Simulation summary

In2MnMgF6 [Fm-3m] | hybrid DFT (HSE06) | magnetic moment per atom 0.50 μB/atom
WRuCoNi [Pmmm], +3% biaxial strain in the (001) plane | DFT (PBEsol) | magnetic moment per atom 0.14 μB/atom
AlB2-type manganese diboride | DFT (PBEsol) | magnetic moment per atom 0.00 μB/atom; vs measured: saturation moment per atom 0.0633 μB (AlB2 type)
CuC4N2H4Cl2 [C2/m], at 1.5 gigapascals | PBEsol+SOC | magnetic moment per atom 0.08 μB/atom
Ti4CrC4 [I4/m] | DFT (r2SCAN) | magnetic moment per atom 0.29 μB/atom
Hg2CuTi-type Ti2CoGe | DFT (r2SCAN) | magnetic moment per atom 0.75 μB/atom
LaFeMnSi2 [F222] | DFT (PBEsol) | magnetic moment per atom 0.51 μB/atom
LaPdMnGe2 [I-4m2], at 10 gigapascals | hybrid DFT (HSE06) | magnetic moment per atom 0.87 μB/atom